Computed values

InGaAlPAs2 (Cm) by optB88-vdW (remark: doubtful: it includes the strain energy of another functional's geometry) → excess enthalpy over a mechanical mixture of Cm Ga₂AlPAs₂ and Cm In₂AlPAs₂ 1.685 meV per atom